Computed values

Q: What does HSE06 give for a Ca_Hf-Li_i pair in monoclinic HfO2 (P21/c) (charge 0, spin 1/2, about C1 symmetry, nucleus: Hf with 7 O at 2.04 to 2.24 Å, 3.43 Å from the atom with the most spin) (remark: this charge is never the stable one; the isotropic part lacks core polarization)?
A: The ¹⁷⁷Hf principal hyperfine coupling constant (smallest in magnitude) is -8.27 MHz, the ¹⁷⁷Hf principal hyperfine coupling constant (middle by magnitude) is -9.10 MHz and the largest-magnitude principal value of the ¹⁷⁷Hf hyperfine tensor is -9.74 MHz.

Q: What does HSE06 give for a F_O-Sr_Hf pair in ordered Hf0.5Zr0.5O2 (Pc) (polar orthorhombic phase, Hf and Zr in alternate (001) planes, charge 0, spin 1/2, on the O site with 2 Hf and 1 Zr at a mean 2.11 Å, about C1 symmetry, nucleus: Hf with 7 O at 2.01 to 2.25 Å, 2.19 Å from the atom with the most spin) (remark: this charge is never the stable one; the defect's images may have set the spin's place; the isotropic part lacks core polarization)?
A: The ¹⁷⁷Hf principal hyperfine coupling constant (smallest in magnitude) is -22.7 MHz, the ¹⁷⁷Hf principal hyperfine coupling constant (middle by magnitude) is -24.1 MHz and the largest-magnitude principal value of the ¹⁷⁷Hf hyperfine tensor is -25.7 MHz.